Simulation summary

Langmuir–Hinshelwood step Rh(CH$_2$CHCH$_2$)(CO)$_2$* + O* → Rh(CH$_2$CHCH)(CO)$_2$* + OH* on the (111) surface of Rh precovered with 7.9 O per nm², 1.01 nm² cell / optB88-vdW//rev-vdW-DF2 (remark: the same calculation in rev-vdW-DF2 missed its lab check on clean surfaces' barriers; the layer rearranges into a higher form than its reference, and a lower one may exist; the search may have missed a lower arrangement of the layer) / activation barrier from the separately adsorbed reactants: 1.67 eV / energy of the transition state less that on the clean surface, both relative to the gas: 2.41 eV